First-principles data

Formula, System, Method, Remark, Minimum bond distance r_min(Ru–Al) [Å], Distance from Ru to its farthest bonded Al neighbor [Å], Shortest Ru–Ru bond length [Å], Maximum Ru–Ru bond length [Å], Length of the Ru-Sn bond to the adsorbed species [Å]
bare RuAl(110), "surface Ru atom (bonded to 6 Al and 4 Ru, and to Sn of the adsorbate; level with the adsorbate-free surface's top heavy atom) beside intact adsorbed SnCl4, coverage 1.00 per nm²", r²SCAN+rVV10, "partly dissociated, with a bond stretched by over 18%; at best metastable, as a reacted form is lower", 2.55, 2.58, 2.92, 3.01, 2.54